When the reaction Zr(PMe3)* + 4 F* → Zr vacancy + ZrF4(PMe3)(g) at a top Zr atom (originally bonded to 6 F) on β-ZrF4(-111) (1.80 nm² cell) is calculated with r2SCAN+rVV10 (remark: not checked against measurements; a state may be metastable), the desorption energy of the etch product is 3.08 eV.